DFT results

InGaZnO₄ quenched into the amorphous state at 270 K ps⁻¹, In atom (neighbours O at 2.10, 2.17, 2.20, 2.23, 2.24 and 2.32 Å; nearest metal Zn at 2.96 Å; 2.81 Å from the defect) at interstitial H (charge +1; as a hydroxyl; nearest metals Zn at 2.4 Å, Zn at 2.5 Å, Ga at 2.6 Å, In at 2.8 Å and Zn at 2.8 Å)
functional: LAK on r2SCAN geometries
remark: such values missed their lab check, which had only other elements; a learned potential made the glass; includes a lasting rearrangement of the glass; the sign means little, as η is near 1
QCC C_Q for In-115: -226 MHz
ηQ: 0.91

amorphous mixed oxide of indium, gallium and zinc in the atomic proportions 4:1:1, In atom (bonded to 6 O; 3.44 Å from the defect) at interstitial H (charge -1; as a hydroxyl; nearest metals Zn at 2.3 Å, Ga at 2.5 Å, In at 2.5 Å, Zn at 2.7 Å and Ga at 2.8 Å)
functional: LAK on r2SCAN geometries
remark: such values missed their lab check, which had only other elements; a learned potential made the glass; it may ionize in a larger cell; metals trap two of the electrons, and in HSE06 such forms are almost never as stable as charge +1; the sign means little, as η is near 1
QCC C_Q for In-115: -210 MHz

amorphous mixed oxide of indium, gallium and zinc in the atomic proportions 2:1:2, In atom (bonded to 6 O; 3.37 Å from the defect) at an O vacancy holding one H (charge +1; as H on metal; the missing O was bonded to 1 In and 2 Ga; nearest metals Ga at 2.1 Å, Ga at 2.4 Å, In at 2.7 Å, Zn at 3.2 Å and Zn at 3.2 Å)
functional: HSE06 on r2SCAN geometries
remark: such values missed their lab check, which had only other elements; a learned potential made the glass
QCC C_Q for In-115: -235 MHz

amorphous mixed oxide of indium, gallium and zinc in the atomic proportions 2:1:1, In atom (bonded to 6 O at 2.10 to 2.21 Å), non-defective cell, melt-quench realization 7
functional: r2SCAN with semicore states
remark: such values missed their lab check, which had only other elements; a learned potential made the glass
QCC C_Q for In-115: 106 MHz

amorphous In-Zn-O with In:Zn = 1:1, In atom (bonded to 6 O; 2.58 Å from the defect) at an O vacancy holding two H (charge +2; as one H on metal and a hydroxyl; the missing O was bonded to 2 In and 1 Zn; nearest metals Zn at 1.9 Å, In at 2.0 Å, In at 2.3 Å, In at 3.2 Å and In at 3.4 Å)
functional: r²SCAN
remark: such values missed their lab check, which had only other elements; a learned potential made the glass
QCC C_Q for In-115: -129 MHz
ηQ: 0.38

amorphous mixed oxide of indium, gallium and zinc in the atomic proportions 4:2:3, In atom (bonded to 5 O; to 6 O without the defect; 2.56 Å from the defect) at an O vacancy (charge +2; the missing O was bonded to 2 In, 1 Ga and 1 Zn; nearest metals Zn at 1.8 Å, Ga at 2.5 Å, In at 2.6 Å, In at 2.7 Å and Zn at 3.5 Å)
functional: r²SCAN
remark: such values missed their lab check, which had only other elements; a learned potential made the glass; the structure isn't a minimum in HSE06
QCC C_Q for In-115: -207 MHz
ηQ: 0.76

amorphous mixed oxide of indium, gallium and zinc in the atomic proportions 5:1:3, In atom (bonded to 6 O; 2.57 Å from the defect) at interstitial H (charge +1; as a hydroxyl; nearest metals Zn at 2.3 Å, Zn at 2.6 Å, In at 2.6 Å, In at 2.6 Å and Ga at 2.8 Å)
functional: LAK on r2SCAN geometries
remark: such values missed their lab check, which had only other elements; a learned potential made the glass
QCC C_Q for In-115: -156 MHz

amorphous mixed oxide of indium, gallium and zinc in the atomic proportions 10:1:1, In atom (bonded to 6 O; 3.44 Å from the defect) at interstitial H (charge -1; as a hydroxyl; nearest metals In at 2.6 Å, Ga at 2.7 Å, In at 2.7 Å, In at 3.1 Å and Zn at 3.2 Å)
functional: r²SCAN
remark: such values missed their lab check, which had only other elements; a learned potential made the glass; metals trap two of the electrons, and in HSE06 such forms are almost never as stable as charge +1; includes a lasting rearrangement of the glass
QCC C_Q for In-115: 160 MHz
ηQ: 0.82

amorphous In-Ga oxide (In:Ga = 1:2), In atom (bonded to 6 O at 2.07 to 2.23 Å), defect-free, quenched sample 2
functional: HSE06 on r2SCAN geometries
remark: such values missed their lab check, which had only other elements; a learned potential made the glass
QCC C_Q for In-115: 145 MHz

amorphous In-Zn oxide (In:Zn = 2:1), In atom (bonded to 6 O at 2.12 to 2.39 Å), defect-free, quenched sample 2
functional: r2SCAN with semicore states
remark: such values missed their lab check, which had only other elements; a learned potential made the glass
QCC C_Q for In-115: 234 MHz

amorphous In2O3, In atom (bonded to 5 O; 3.61 Å from the defect) at an O vacancy (charge 0; the missing O was bonded to 3 In; nearest metals In at 1.5 Å, In at 2.0 Å, In at 2.3 Å, In at 3.4 Å and In at 3.6 Å)
functional: HSE06 on r2SCAN geometries
remark: such values missed their lab check, which had only other elements; a learned potential made the glass; it may ionize in a larger cell
QCC C_Q for In-115: -238 MHz

amorphous mixed oxide of indium, gallium and zinc in the atomic proportions 1:4:1, In atom (bonded to 6 O; 3.94 Å from the defect) at interstitial H (charge +1; as a hydroxyl; nearest metals Ga at 2.4 Å, Ga at 2.5 Å, Ga at 2.6 Å, Ga at 2.6 Å and In at 2.7 Å)
functional: HSE06 on r2SCAN geometries
remark: such values missed their lab check, which had only other elements; a learned potential made the glass; the sign means little, as η is near 1
QCC C_Q for In-115: 187 MHz

amorphous mixed oxide of indium, gallium and zinc in the atomic proportions 2:2:1, In atom (bonded to 4 O at 2.02 to 2.12 Å), non-defective cell, melt-quench realization 4
functional: HSE06 on r2SCAN geometries
remark: such values missed their lab check, which had only other elements; a learned potential made the glass
QCC C_Q for In-115: 258 MHz

amorphous In-Ga-O with In:Ga = 3:1, In atom (bonded to 5 O; to 6 O without the defect; 2.40 Å from the defect) at interstitial H (charge +1; as a hydroxyl; nearest metals In at 2.4 Å, Ga at 2.7 Å, In at 2.7 Å, In at 2.8 Å and In at 2.9 Å)
functional: r²SCAN
remark: such values missed their lab check, which had only other elements; a learned potential made the glass
QCC C_Q for In-115: -172 MHz
ηQ: 0.63

amorphous mixed oxide of indium, gallium and zinc in the atomic proportions 1:3:2, In atom (bonded to 5 O at 2.06 to 2.23 Å), non-defective cell, melt-quench realization 3
functional: HSE06 on r2SCAN geometries
remark: such values missed their lab check, which had only other elements; a learned potential made the glass; the sign means little, as η is near 1
QCC C_Q for In-115: -274 MHz

amorphous In-Zn-O with In:Zn = 1:3, In atom (bonded to 6 O; 3.82 Å from the defect) at an O vacancy (charge +2; the missing O was bonded to 1 In and 4 Zn; nearest metals Zn at 2.0 Å, Zn at 2.0 Å, In at 2.3 Å, Zn at 2.8 Å and Zn at 2.9 Å)
functional: HSE06 on r2SCAN geometries
remark: such values missed their lab check, which had only other elements; a learned potential made the glass; the sign means little, as η is near 1
QCC C_Q for In-115: 215 MHz

amorphous In-Ga-O with In:Ga = 2:1, In atom (bonded to 6 O; 3.38 Å from the defect) at an O vacancy (charge +2; the missing O was bonded to 2 In and 1 Ga; nearest metals Ga at 1.8 Å, In at 2.5 Å, In at 2.6 Å, In at 2.9 Å and In at 3.4 Å)
functional: r²SCAN
remark: such values missed their lab check, which had only other elements; a learned potential made the glass; includes a lasting rearrangement of the glass
QCC C_Q for In-115: 172 MHz
ηQ: 0.54

amorphous In-Ga-Zn oxide (In:Ga:Zn = 5:1:6), In atom (neighbours O at 2.09, 2.10, 2.15, 2.17 and 2.27 Å; H at 2.13 Å; nearest metal Ga at 3.02 Å; 2.13 Å from the defect) at interstitial H (charge -1; as H on metal; nearest metals In at 2.1 Å, In at 2.2 Å, In at 2.2 Å, In at 2.9 Å and Zn at 2.9 Å)
functional: HSE06 on r2SCAN geometries
remark: such values missed their lab check, which had only other elements; a learned potential made the glass; usually not the lowest form at this charge
QCC C_Q for In-115: -200 MHz
ηQ: 0.59

amorphous In-Ga-Zn oxide (In:Ga:Zn = 2:3:1), In atom (bonded to 5 O; 3.35 Å from the defect) at an O vacancy (charge 0; the missing O was bonded to 1 In, 1 Ga and 1 Zn; nearest metals Ga at 1.4 Å, Zn at 2.0 Å, In at 2.0 Å, In at 3.3 Å and Zn at 3.4 Å)
functional: LAK on r2SCAN geometries
remark: such values missed their lab check, which had only other elements; a learned potential made the glass
QCC C_Q for In-115: -196 MHz

amorphous In-Zn-O with In:Zn = 1:2, In atom (bonded to 6 O at 2.07 to 2.60 Å), non-defective cell, melt-quench realization 1
functional: HSE06 on r2SCAN geometries
remark: such values missed their lab check, which had only other elements; a learned potential made the glass
QCC C_Q for In-115: 364 MHz

amorphous In-Zn oxide (In:Zn = 5:1), In atom (bonded to 6 O at 2.12 to 2.31 Å), defect-free, quenched sample 2
functional: LAK on r2SCAN geometries
remark: such values missed their lab check, which had only other elements; a learned potential made the glass
QCC C_Q for In-115: -94 MHz

amorphous In-Ga-Zn oxide (In:Ga:Zn = 3:1:1), In atom (bonded to 6 O; 3.88 Å from the defect) at an O vacancy holding one H (charge +1; as H on metal; the missing O was bonded to 1 In and 3 Zn; nearest metals Zn at 2.0 Å, Zn at 2.1 Å, Zn at 2.4 Å, In at 2.5 Å and In at 3.0 Å)
functional: r²SCAN
remark: such values missed their lab check, which had only other elements; a learned potential made the glass; the sign means little, as η is near 1
QCC C_Q for In-115: -180 MHz
ηQ: 0.94

amorphous mixed oxide of indium, gallium and zinc in the atomic proportions 3:1:2, In atom (bonded to 6 O; to 5 O without the defect; 2.58 Å from the defect) at interstitial H (charge +1; as a hydroxyl; nearest metals Zn at 2.5 Å, Ga at 2.5 Å, In at 2.6 Å, In at 2.8 Å and In at 2.9 Å)
functional: HSE06 on r2SCAN geometries
remark: such values missed their lab check, which had only other elements; a learned potential made the glass
QCC C_Q for In-115: 293 MHz

amorphous In-Ga-Zn oxide (In:Ga:Zn = 1:1:2), In atom (bonded to 5 O; 2.13 Å from the defect) at an O vacancy (charge +2; the missing O was bonded to 2 In and 2 Zn; nearest metals Zn at 2.1 Å, In at 2.1 Å, In at 2.5 Å, Zn at 2.7 Å and Zn at 3.3 Å)
functional: HSE06 on r2SCAN geometries
remark: such values missed their lab check, which had only other elements; a learned potential made the glass
QCC C_Q for In-115: -246 MHz